{"formula": "tetragonal BaScSi", "sg": "P4/nmm, no. 129", "case": "(100) slab, 11.9 Å thick film", "xc": "MGGAC", "workfunction [eV]": 2.99}
{"formula": "Ir₃Rh", "case": "(0001) surface slab, ~11 Å thick, outermost Ir replaced by Cu", "xc": "r²SCAN", "workfunction [eV]": 4.81}
{"formula": "rhombohedral VB₃", "sg": "R-3m, no. 166", "case": "(11-20) slab, 5.8 Å thick film", "xc": "HSEsol", "workfunction [eV]": 4.92}
{"formula": "tetragonal Nb₄WSi₃", "sg": "I4/mcm, no. 140", "case": "(100) slab, 9.9 Å thick film", "xc": "HSE06", "workfunction [eV]": 4.27}
{"formula": "ZrCu3", "sg": "P63/mmc", "case": "(0001) surface, 8.4 Å film", "xc": "WC", "workfunction [eV]": 4.09}
{"formula": "orthorhombic Pd₂PtSn₂", "sg": "Cmc2₁, no. 36", "case": "(100) slab, 4.3 Å thick film", "xc": "LDA", "workfunction [eV]": 4.71}
{"formula": "tetragonal MgAuZn₂", "sg": "I-4m2, no. 119", "case": "(100) slab, 6.1 Å thick film", "xc": "HSE06", "remark": "doubtful", "workfunction [eV]": 4.02}
{"formula": "rhombohedral Y₃N₂", "sg": "R-3m, no. 166", "case": "(11-20) slab, 6.9 Å thick film", "xc": "r²SCAN", "workfunction [eV]": 2.96}
{"formula": "Cu2Sb2Se5", "sg": "C2/m", "case": "sheet, 1 layer", "xc": "vdW-DF2", "workfunction [eV]": 5.88}
{"formula": "tetragonal Pt₂Au", "sg": "I4/mmm, no. 139", "case": "(110) slab, 4.0 Å thick film", "xc": "HSEsol", "workfunction [eV]": 5.83}
{"formula": "rhombohedral Co₃Ag₃Cu", "sg": "R3m, no. 160", "case": "(11-20) slab, 6.7 Å thick film", "xc": "r²SCAN", "workfunction [eV]": 4.20}
{"formula": "Ba5Zn4Ga", "sg": "P4/mmm", "case": "(110) surface, 5.6 Å film", "xc": "HSE12s", "workfunction [eV]": 2.37}
{"formula": "Ca2Pd2Cu", "sg": "Immm", "case": "(100) surface, 8.5 Å film", "xc": "mBEEF", "workfunction [eV]": 3.21}
{"formula": "tetragonal Fe₄Pd₄Ni", "sg": "I4/mmm, no. 139", "case": "(001) slab, 5.4 Å thick film", "xc": "r2SCAN+rVV10", "workfunction [eV]": 4.49}
{"formula": "orthorhombic Ta₃Mo₂Rh", "sg": "Cmmm, no. 65", "case": "(010) slab, 6.7 Å thick film", "xc": "vdW-DF-cx", "workfunction [eV]": 4.48}
{"formula": "tetragonal U₂Co₂Sn", "sg": "P4/mbm, no. 127", "case": "(100) slab, 7.2 Å thick film", "xc": "PBEsol+SOC", "workfunction [eV]": 3.25}